First-principles data

Q: What does DD-PBE0 on HSE06 geometries give for ruthenium at an interstitial site in Si (charge -1, spin 1/2, about D2d symmetry, nucleus: Si with 4 Si at 2.36 Å, 6.09 Å from the atom with the most spin, mean of 8 alike) (remark: the isotropic part lacks core polarization)?
A: The ²⁹Si a_iso is 3.17 MHz and the A_dip(²⁹Si) (A∥ = A_iso + 2A_dip) is -0.36 MHz.

Q: What does PBEsol on rescaled r2SCAN geometries give for a free-standing 0.42 nm diameter [111] nanowire of PtAl (P213) (8 atoms per repeat, as Al4Pt4, 300 K, current along the wire) (remark: not checked against measurements; partly reconstructed from the ideal cut; gapped, so only thermal carriers conduct and the value is very unsure)?
A: The conductance in the ballistic limit is 0.0011 G₀, the ballistic conductance per unit cross-sectional area is 0.0006 ×10¹⁵ S/m², the ballistic conductance per area normalized to the bulk value is 0.0030 and the conductivity ratio σ/σ_bulk assuming equal, constant relaxation times is 0.0010.